DFT (PBE) predicts that a sheet of TiSSe (+2.4% biaxial strain in its plane) has a density of states within about 0.2 eV of the Fermi level of 0.151 states/eV per atom, an energy relative to the unstrained cell of 9.726 meV/atom and a mean in-plane stress, positive in tension of 1.853 N/m. optB88-vdW predicts that intermetallic NiAuSn8 in No. 21 ((001)-plane biaxial strain: +2%) has a density of states within about 0.2 eV of the Fermi level of 0.430 states/eV per atom. revPBE gives the sodium lithium iron phosphide NaLiFe2P2 in No. 99 (biaxially strained by +1% in the (001) plane, cell otherwise fixed) a density of states within about 0.2 eV of the Fermi level of 0.436 states/eV per atom. RPBE predicts that HfCoNiSi6 in P3m1 (at 2.5 GPa) has a density of states within about 0.2 eV of the Fermi level of 0.212 states/eV per atom. DFT (PBE) predicts that the cobalt indium germanide Co2InGe in No. 225 has a density of states within about 0.2 eV of the Fermi level of 0.437 states/eV per atom, a mean Fermi velocity of 4.647 10⁵ m/s, a spin polarisation near the Fermi level of 17.01 % and a largest spin moment on one atom of 0.730 μB. WC gives SrPdGa3 in Cmcm (+1% uniaxial strain along [100]) a density of states within about 0.2 eV of the Fermi level of 0.307 states/eV per atom. DFT (LDA) gives NiRu in P4/mmm (on the lattice of NiCu) a density of states within about 0.2 eV of the Fermi level of 1.069 states/eV per atom, a mean Fermi velocity of 4.552 10⁵ m/s and a largest spin moment on one atom of 0.000 μB. DFT (PBE) predicts that HgZrNSb in P3m1 (on the lattice of HgTiNSb) (remark: doubtful) has a density of states within about 0.2 eV of the Fermi level of 0.185 states/eV per atom. DFT (PBE) gives CoNiSi2As2 in R3m (+2.4% shear strain between [1-100] and [11-20]) a density of states within about 0.2 eV of the Fermi level of 0.457 states/eV per atom, an energy relative to the unstrained cell of 0.595 meV/atom and a shear stress of 0.550 GPa. DFT (PBEsol) predicts that fluorite-type PtAl2 has a density of states within about 0.2 eV of the Fermi level of 0.392 states/eV per atom and a mean Fermi velocity of 9.987 10⁵ m/s. AM05 gives the strontium hafnium niobium oxide Sr2HfNbO6 in No. 123 a density of states within about 0.2 eV of the Fermi level of 0.227 states/eV per atom. DFT (LDA) gives Ti2MnSn in Fm-3m (remark: doubtful) a density of states within about 0.2 eV of the Fermi level of 1.344 states/eV per atom and a mean Fermi velocity of 1.624 10⁵ m/s. revPBE predicts that the copper bismuth antimonide Cu2BiSb in No. 187 ((0001)-plane biaxial strain: -3%) has a density of states within about 0.2 eV of the Fermi level of 0.410 states/eV per atom and a mean Fermi velocity of 8.305 10⁵ m/s. DFT (PBEsol) gives Pb2Si3CGe4 in R3m a density of states within about 0.2 eV of the Fermi level of 0.233 states/eV per atom. DFT (PBEsol) gives the titanium mercury nitride Ti2HgN2 in No. 99 (at p = 10 GPa) a density of states within about 0.2 eV of the Fermi level of 0.410 states/eV per atom. DFT (r2SCAN) predicts that intermetallic Fe5Pd4Pt in No. 123 has a density of states within about 0.2 eV of the Fermi level of 0.575 states/eV per atom, a spin polarisation near the Fermi level of -55.78 % and a largest spin moment on one atom of 3.223 μB. DFT (PBEsol) gives WRuAgAl in F-43m (on the lattice of TaRuAgAl) (remark: doubtful) a density of states within about 0.2 eV of the Fermi level of 0.341 states/eV per atom. DFT (r2SCAN) predicts that the hafnium zirconium nickel silicide Hf2ZrNiSi4 in No. 6 has a density of states within about 0.2 eV of the Fermi level of 0.481 states/eV per atom. DFT (PBE) gives TiWSi4 in Amm2 a density of states within about 0.2 eV of the Fermi level of 0.566 states/eV per atom. DFT (PBEsol) gives intermetallic CoRuAl in No. 216 (remark: doubtful) a density of states within about 0.2 eV of the Fermi level of 0.704 states/eV per atom and a spin polarisation near the Fermi level of -2.67 %. DFT (r2SCAN) gives the titanium molybdenum nitride TiMoN in No. 119 ((001)-plane biaxial strain: -0.8%) a density of states within about 0.2 eV of the Fermi level of 0.442 states/eV per atom, an energy relative to the unstrained cell of 2.104 meV/atom and a mean in-plane stress, positive in tension of -3.771 GPa. DFT (PBE) gives the lead ruthenium tin oxide Pb2RuSnO6 in No. 123 a density of states within about 0.2 eV of the Fermi level of 0.334 states/eV per atom, a spin polarisation near the Fermi level of 5.61 % and a largest spin moment on one atom of 0.907 μB. DFT (PBEsol) predicts that Ga2O2Se in No. 139 has a density of states within about 0.2 eV of the Fermi level of 0.178 states/eV per atom. DFT (PBEsol) predicts that Hf2SC in No. 194 (using the Nb2SC cell parameters) has a density of states within about 0.2 eV of the Fermi level of 0.159 states/eV per atom.